Calculations on the reaction Co(CH2CHCH2)(CO)3(g) + 2 SiH3N(CH3)2(g) → CoSi2(s) + 5/2 C2H2(g) + 2 HCN(g) + 3 CO(g) + 8 H2(g) with ωB97M-V with measured sublimation enthalpies and rev-vdW-DF2's formation energy of the solid (remark: this method missed its lab check) yield a heat of reaction at 298 K (ΔH) of 8.02 eV.